Calculated properties

GGA-PBEsol run on NbSiC2 (P3m1), Y_Nb (site 3 of 3), 1 in every 9 substituted finished: N(E) within ~0.4 eV of EF = 0.349 states/eV per atom
GGA-PBE run on cubic perovskite NbSrO3 finished: N(E) within ~0.4 eV of EF = 0.239 states/eV per atom
GGA-PBE run on Mo3WC4 (Pmm2), neutral V_Mo (site 1 of 2), 32 atoms/cell finished: N(E) within ~0.4 eV of EF = 0.321 states/eV per atom
r²SCAN run on Al4AgNi3 (Cmmm) finished: N(E) within ~0.4 eV of EF = 0.313 states/eV per atom
DFT-LDA run on SrFe2As2 (I4/mmm) (remark: doubtful) finished: N(E) within ~0.4 eV of EF = 0.783 states/eV per atom
DFT-LDA run on Pd2AuInSn (P3m1) finished: N(E) within ~0.4 eV of EF = 0.415 states/eV per atom
r²SCAN+D3(BJ) run on MoWTe4 (P2_1/m), neutral V_Te (site 4 of 4), 24 atoms/cell finished: N(E) within ~0.4 eV of EF = 0.313 states/eV per atom
GGA-PBEsol run on TiSiGe (F222) finished: N(E) within ~0.4 eV of EF = 0.354 states/eV per atom
SCAN run on FeIrAl2 (Fm-3m) (remark: doubtful) finished: N(E) within ~0.4 eV of EF = 0.457 states/eV per atom, spin polarisation near the Fermi level = -12.82 %
GGA-PBEsol run on Cu4PdLa (R3m), Au_Pd, 1 in every 4 substituted finished: N(E) within ~0.4 eV of EF = 0.456 states/eV per atom
AM05 run on ThSbTe (P4/nmm), La_Th, 1 in every 8 substituted finished: N(E) within ~0.4 eV of EF = 0.467 states/eV per atom
WC run on AlCuNb2 (Pmmm), +1% biaxial strain in the (001) plane, {100} in the parent tetragonal cell finished: N(E) within ~0.4 eV of EF = 0.645 states/eV per atom
r²SCAN run on TiHfN2 (P4/nmm), C_N (next to 5 Hf and 1 Ti), 25% C substitution finished: N(E) within ~0.4 eV of EF = 0.339 states/eV per atom
DFT-LDA run on AlCuCo (F-43m), Zn_Al, 12.5% Zn substitution (remark: doubtful: the cells may differ in a second way, such as a distortion that only some of them made, so their differences needn't come from the stated change) finished: N(E) within ~0.4 eV of EF = 1.219 states/eV per atom, spin polarisation near the Fermi level = -6.86 %, total spin moment ms of the cell = 0.713 μB, maximum atom-resolved spin moment = 0.717 μB
GGA-PBEsol run on MoW2ReTe8 (Pm) finished: N(E) within ~0.4 eV of EF = 0.397 states/eV per atom
r²SCAN run on Hf3NbC4 (R-3m), neutral Nb-on-Hf antisite (site 1 of 2), 32-atom cell finished: N(E) within ~0.4 eV of EF = 0.220 states/eV per atom
vdW-DF-cx run on Pd3SrO4 (Pm-3n) finished: N(E) within ~0.4 eV of EF = 0.227 states/eV per atom
optB88-vdW run on SbBN2 (P3m1) (remark: doubtful: the average over energy may be far from the value at the Fermi level itself, and can even change the other way) finished: N(E) within ~0.4 eV of EF = 0.035 states/eV per atom
r²SCAN run on Sn3Ge3Si2 (P3m1), neutral Sn-on-Si antisite (next to 1 Ge and 3 Sn), 32-atom cell finished: N(E) within ~0.4 eV of EF = 0.064 states/eV per atom
GGA-PBEsol run on MnCrSb2 (Pnnm), Fe_Mn, 1 in every 8 substituted finished: N(E) within ~0.4 eV of EF = 0.664 states/eV per atom, spin polarisation near the Fermi level = -14.34 %, total spin moment ms of the cell = 41.52 μB, maximum atom-resolved spin moment = 2.901 μB
SCAN run on Bi3V6Sb (R3m) finished: N(E) within ~0.4 eV of EF = 0.816 states/eV per atom
DFT-LDA run on Al3In3N4P2 (P3m1), Ge_Al (next to 3 N), 11.1% Ge substitution finished: N(E) within ~0.4 eV of EF = 0.091 states/eV per atom
GGA-PBE run on GaIn3Pt2 (P-4m2), neutral V_In (site 2 of 3), 24 atoms/cell finished: N(E) within ~0.4 eV of EF = 0.419 states/eV per atom
GGA-PBEsol run on SrInAl2As (P3m1), P substituting for As, 1 in 6 finished: N(E) within ~0.4 eV of EF = 0.384 states/eV per atom